DFT results

* Q³ α-cristobalite SiO₂(101) surface (4.9 SiOH nm⁻²), band of the C-C stretch of CH2 bonded to two C (mixed with the bend of CH bonded to two C and Ru; one mode per cell) at the reacting site after the step Ru(chd)(CO)3 → Ru(chd)(CO)2* + CO (chd = 1,3-cyclohexadiene), computational cell 1.6 nm² in area: r²SCAN+rVV10 (remark: the product may have lower forms) average length of the bonds undergoing the stretching vibration 1.527 Å, bond-parallel Cartesian force constant k∥ between the two bonded atoms 17.4 eV/Å², portion of the band attributable to the stated motion 47 %
* bare monoclinic HfO2(-111), C atom (bonded to O and Co; one of 5 alike) of intact adsorbed dicobalt hexacarbonyl tert-butylacetylene, coverage 0.76 per nm²: PBEsol ΔSCF on r²SCAN+rVV10 geometries (remark: not checked against measurements; at best metastable, as a reacted form is lower; less sure, as electrons probably drifted into a level that the hole pulls down) core-level C 1s binding-energy shift (relative to C bonded to O and Co in gaseous CCTBA, a mean over 6 such atoms) -1.05 eV
* alpha-aluminum(III) oxide [R3̄c, no. 167], Mo replacing Al, net charge +1, spin quantum number 1, approx. C1 local symmetry: HSE06 total aluminum spin population 0.04 electrons, total molybdenum spin population 1.58 electrons, total oxygen spin population 0.38 electrons
* bare Ir(111), ordered monolayer of the alkyne C20H38 (R-C≡CH → RCC* + ½ H2, R = octadecyl), 5.24 molecules per nm², 1 per cell: r²SCAN+rVV10 on rev-vdW-DF2 geometries (remark: this kind of calculation missed its lab check; such changes were mostly too negative) Φ_coated − Φ_uncoated -2.68 eV